bare monoclinic HfO2(001) substrate, ordered monolayer of the carboxylic acid C13H23F3O2 (R-COOH → RCOO* + H*, R = 12,12,12-trifluorododecyl, H* on a surface anion), 2.53 molecules per nm², 2 per cell by BEEF-vdW on rev-vdW-DF2 geometries (remark: this kind of calculation missed its lab check; such changes were mostly too negative; the surface may rebuild to a lower form; includes a rearrangement of the surface) -> Φ_coated − Φ_uncoated (step in E_vac at zero band bending) -0.57 eV
pristine (100) facet of Cu, ordered monolayer of the sulfonic acid C6H6O3S (R-SO3H → RSO3* + ½ H2, R = phenyl), 3.94 molecules per nm², 2 per cell by r2SCAN+rVV10 on rev-vdW-DF2 geometries (remark: this kind of calculation missed its lab check; such changes were mostly too negative) -> work function difference (coated minus uncoated) -2.09 eV
bare tetragonal SrTiO3(001), SrO-ended, ordered monolayer of the amine C4H11N (R-NH2 → RNH2*, R = butyl), 3.3 molecules per nm², 1 per cell by r2SCAN+rVV10 on rev-vdW-DF2 geometries (remark: this kind of calculation missed its lab check; such changes were mostly too negative) -> Φ_coated − Φ_uncoated (step in E_vac at zero band bending) 0.18 eV
bare rutile TiO2(110), ordered monolayer of the carboxylic acid C8H8O2 (R-COOH → RCOO* + H*, R = benzyl, H* on a surface anion), 3.49 molecules per nm², 2 per cell by rev-vdW-DF2 (remark: this kind of calculation missed its lab check; sensitive to the slab's thickness; such changes were mostly too negative) -> Φ_coated − Φ_uncoated (step in E_vac at zero band bending) -1.01 eV
pristine (111) facet of Pt, ordered monolayer of the phosphonic acid C6H2F5O3P (R-PO(OH)2 → RPO3H* + ½ H2, R = pentafluorophenyl), 3.75 molecules per nm², 2 per cell by optB88-vdW on rev-vdW-DF2 geometries (remark: this kind of calculation missed its lab check; such changes were mostly too negative; noisy by about 0.05 eV; includes a rearrangement of the surface) -> work function difference (coated minus uncoated) -0.41 eV
bare Ni(111), ordered monolayer of the phosphonic acid C11H25O4P (R-PO(OH)2 → RPO3H* + ½ H2, R = 11-hydroxyundecyl), 3.85 molecules per nm², 1 per cell by optB88-vdW on rev-vdW-DF2 geometries (remark: this kind of calculation missed its lab check; such changes were mostly too negative; noisy by about 0.05 eV) -> work function difference (coated minus uncoated) -1.62 eV
adsorbate-free RuAl(110), ordered monolayer of the phosphonic acid C6H7O3P (R-PO(OH)2 → RPO3H* + ½ H2, R = phenyl), 3.19 molecules per nm², 2 per cell by BEEF-vdW on rev-vdW-DF2 geometries (remark: this kind of calculation missed its lab check; r2SCAN+rVV10's magnetism here may be an artefact; such changes were mostly too negative; a ring has leant over, and binds through its carbons) -> work function difference (coated minus uncoated) -0.12 eV
pristine (0001) facet of Ru, ordered monolayer of the carboxylic acid C19H38O2 (R-COOH → RCOO* + ½ H2, R = octadecyl), 3.97 molecules per nm², 1 per cell by optB88-vdW on rev-vdW-DF2 geometries (remark: this kind of calculation missed its lab check; such changes were mostly too negative; noisy by about 0.05 eV) -> work function difference (coated minus uncoated) -1.65 eV
hydroxylated α-Al2O3(1-102), with 4.1 terminal OH and 4.1 bridging OH per nm², ordered monolayer of the silanetriol C12H28O3Si (O-H* + R-Si(OH)3 → O-Si(OH)2R* + H2O, R = dodecyl), 4.11 molecules per nm², 1 per cell by BEEF-vdW on rev-vdW-DF2 geometries (remark: this kind of calculation missed its lab check; such changes were mostly too negative; the silanes aren't cross-linked; protons moved, so the layer isn't quite the equation's product) -> Φ_coated − Φ_uncoated (step in E_vac at zero band bending) 1.08 eV
adsorbate-free MgO(100), ordered monolayer of the sulfonic acid C8H18O3S (R-SO3H → RSO3* + H*, R = octyl, H* on a surface anion), 4.55 molecules per nm², 2 per cell by BEEF-vdW on rev-vdW-DF2 geometries (remark: this kind of calculation missed its lab check; such changes were mostly too negative) -> Φ_coated − Φ_uncoated (step in E_vac at zero band bending) 1.44 eV
α-quartz SiO2(0001) with 9.7 geminal silanols per nm², ordered monolayer of the aminosilane C15H36N2Si (O-H* + R-SiMe2(NMe2) → O-SiMe2R* + HNMe2, R = 11-aminoundecyl), 2.44 molecules per nm², 2 per cell by BEEF-vdW on rev-vdW-DF2 geometries (remark: this kind of calculation missed its lab check; such changes were mostly too negative) -> Φ_coated − Φ_uncoated (step in E_vac at zero band bending) -0.61 eV
unpassivated (10-10) face of wurtzite ZnO, ordered monolayer of the thiol C7H8S (R-SH → RS* + H*, R = benzyl, H* on a surface anion), 2.98 molecules per nm², 1 per cell by rev-vdW-DF2 (remark: this kind of calculation missed its lab check; such changes were mostly too negative) -> Φ_coated − Φ_uncoated (step in E_vac at zero band bending) -1.08 eV
bare Al(111), ordered monolayer of the thiol C18H38S (R-SH → RS* + ½ H2, R = octadecyl), 4.15 molecules per nm², 2 per cell by BEEF-vdW on rev-vdW-DF2 geometries (remark: this kind of calculation missed its lab check; such changes were mostly too negative; a thicker slab binds a little more weakly) -> work function difference (coated minus uncoated) -0.88 eV
bare θ-TaN(0001), ending in Ta, ordered monolayer of the thiol C8H18S (R-SH → RS* + ½ H2, R = octyl), 5.38 molecules per nm², 2 per cell by rev-vdW-DF2 (remark: this kind of calculation missed its lab check; such changes were mostly too negative) -> work function difference (coated minus uncoated) -2.44 eV
pristine (110) facet of W, ordered monolayer of the carboxylic acid C13H23F3O2 (R-COOH → RCOO* + ½ H2, R = 12,12,12-trifluorododecyl), 3.54 molecules per nm², 1 per cell by r2SCAN+rVV10 on rev-vdW-DF2 geometries (remark: this kind of calculation missed its lab check; such changes were mostly too negative; a carboxylate has bent over, and binds through its carbon too) -> work function difference (coated minus uncoated) -0.34 eV
bare monoclinic ZrO2(-111) substrate, ordered monolayer of the alcohol C10H5F17O (R-OH → RO* + H*, R = 1H,1H,2H,2H-perfluorodecyl, H* on a surface anion), 2.25 molecules per nm², 1 per cell by BEEF-vdW on rev-vdW-DF2 geometries (remark: this kind of calculation missed its lab check; such changes were mostly too negative) -> Φ_coated − Φ_uncoated (step in E_vac at zero band bending) -0.94 eV
pristine (111) facet of Ir, ordered monolayer of the phosphonic acid C18H39O3P (R-PO(OH)2 → RPO3* + H2, R = octadecyl), 5.24 molecules per nm², 1 per cell by rev-vdW-DF2 (remark: this kind of calculation missed its lab check; such changes were mostly too negative) -> work function difference (coated minus uncoated) -2.06 eV
pristine (0001) surface of hexagonal La2O3, ordered monolayer of the amine C4H11N (R-NH2 → RNH2*, R = butyl), 4.99 molecules per nm², 2 per cell by r2SCAN+rVV10 on rev-vdW-DF2 geometries (remark: this kind of calculation missed its lab check; such changes were mostly too negative) -> Φ_coated − Φ_uncoated (step in E_vac at zero band bending) -1.44 eV
bare TiC(100), ordered monolayer of the phosphonic acid C12H27O3P (R-PO(OH)2 → RPO3H* + ½ H2, R = dodecyl), 4.29 molecules per nm², 2 per cell by optB88-vdW on rev-vdW-DF2 geometries (remark: this kind of calculation missed its lab check; such changes were mostly too negative; noisy by about 0.05 eV) -> work function difference (coated minus uncoated) -0.25 eV
pristine (0001) facet of Co, ordered monolayer of the thiol C12H10S (R-SH → RS* + ½ H2, R = biphenyl-4-yl), 3.81 molecules per nm², 2 per cell by BEEF-vdW on rev-vdW-DF2 geometries (remark: this kind of calculation missed its lab check; such changes were mostly too negative) -> work function difference (coated minus uncoated) -1.27 eV
β-Si3N4(0001) (6.0 OH/nm², 6.0 NH/nm²), ordered monolayer of the silanetriol C6H3F5O3Si (O-H* + R-Si(OH)3 → O-Si(OH)2R* + H2O, R = pentafluorophenyl), 2 molecules per nm², 1 per cell by rev-vdW-DF2 (remark: this kind of calculation missed its lab check; such changes were mostly too negative; the silanes aren't cross-linked) -> Φ_coated − Φ_uncoated (step in E_vac at zero band bending) -1.22 eV
pristine (111) facet of Au, ordered monolayer of the thiol C6H5F9S (R-SH → RS* + ½ H2, R = 1H,1H,2H,2H-perfluorohexyl), 3.43 molecules per nm², 1 per cell by optB88-vdW on rev-vdW-DF2 geometries (remark: this kind of calculation missed its lab check; without the metal adatoms that real thiolates bind; such changes were mostly too negative; noisy by about 0.05 eV; without the herringbone reconstruction) -> work function difference (coated minus uncoated) 0.25 eV
bare tetragonal W2N(001), of the β-Mo2N type, ordered monolayer of the phosphonic acid C4H11O3P (R-PO(OH)2 → RPO3H* + ½ H2, R = butyl), 3.64 molecules per nm², 2 per cell by optB88-vdW on rev-vdW-DF2 geometries (remark: this kind of calculation missed its lab check; such changes were mostly too negative; noisy by about 0.05 eV) -> work function difference (coated minus uncoated) -2.01 eV
adsorbate-free AlN(10-10), ordered monolayer of the thiol C11H24S (R-SH → RS* + H*, R = undecyl, H* on a surface anion), 4.32 molecules per nm², 2 per cell by BEEF-vdW on rev-vdW-DF2 geometries (remark: this kind of calculation missed its lab check; such changes were mostly too negative) -> Φ_coated − Φ_uncoated (step in E_vac at zero band bending) -0.34 eV
adsorbate-free NiAl(110), ordered monolayer of the amine C6H7N (R-NH2 → RNH2*, R = phenyl), 3.46 molecules per nm², 2 per cell by BEEF-vdW on rev-vdW-DF2 geometries (remark: this kind of calculation missed its lab check; such changes were mostly too negative) -> work function difference (coated minus uncoated) -1.91 eV
bare Cu2O(111), ordered monolayer of the carboxylic acid C7HF5O2 (R-COOH → RCOO* + H*, R = pentafluorophenyl, H* on a surface anion), 3.23 molecules per nm², 2 per cell by r2SCAN+rVV10 on rev-vdW-DF2 geometries (remark: this kind of calculation missed its lab check; such changes were mostly too negative; a non-stoichiometric surface may be more stable; includes a rearrangement of the surface) -> Φ_coated − Φ_uncoated (step in E_vac at zero band bending) 0.66 eV
hydroxylated rutile SnO2(110), with 4.7 terminal OH and 4.7 bridging OH per nm², ordered monolayer of the silanetriol C18H40O3Si (O-H* + R-Si(OH)3 → O-Si(OH)2R* + H2O, R = octadecyl), 4.66 molecules per nm², 2 per cell by BEEF-vdW on rev-vdW-DF2 geometries (remark: this kind of calculation missed its lab check; sensitive to the slab's thickness; such changes were mostly too negative; the silanes aren't cross-linked) -> Φ_coated − Φ_uncoated (step in E_vac at zero band bending) 0.08 eV
pristine (001) surface of β-Mo2N, ordered monolayer of the phosphonic acid C8H19O3P (R-PO(OH)2 → RPO3H* + ½ H2, R = octyl), 3.69 molecules per nm², 2 per cell by optB88-vdW on rev-vdW-DF2 geometries (remark: this kind of calculation missed its lab check; r2SCAN+rVV10's magnetism here may be an artefact; such changes were mostly too negative; noisy by about 0.05 eV; protons moved, so the layer isn't quite the equation's product) -> work function difference (coated minus uncoated) -1.14 eV
pristine (111) facet of Rh, ordered monolayer of the phosphonic acid C6H2F5O3P (R-PO(OH)2 → RPO3H* + ½ H2, R = pentafluorophenyl), 3.22 molecules per nm², 2 per cell by r2SCAN+rVV10 on rev-vdW-DF2 geometries (remark: this kind of calculation missed its lab check; such changes were mostly too negative) -> work function difference (coated minus uncoated) -0.43 eV
bare β-Ga2O3(010), ordered monolayer of the carboxylic acid C5H10O2 (R-COOH → RCOO* + H*, R = butyl, H* on a surface anion), 1.46 molecules per nm², 1 per cell by optB88-vdW on rev-vdW-DF2 geometries (remark: this kind of calculation missed its lab check; such changes were mostly too negative) -> Φ_coated − Φ_uncoated (step in E_vac at zero band bending) -1.38 eV
adsorbate-free GaN(10-10), ordered monolayer of the carboxylic acid C12H24O3 (R-COOH → RCOO* + H*, R = 11-hydroxyundecyl, H* on a surface anion), 2.43 molecules per nm², 2 per cell by r2SCAN+rVV10 on rev-vdW-DF2 geometries (remark: this kind of calculation missed its lab check; such changes were mostly too negative) -> Φ_coated − Φ_uncoated (step in E_vac at zero band bending) -1.38 eV
pristine (111) facet of Ag, ordered monolayer of the alcohol C4H10O (R-OH → RO* + ½ H2, R = butyl), 4.63 molecules per nm², 1 per cell by optB88-vdW on rev-vdW-DF2 geometries (remark: this kind of calculation missed its lab check; such changes were mostly too negative; noisy by about 0.05 eV) -> work function difference (coated minus uncoated) -0.83 eV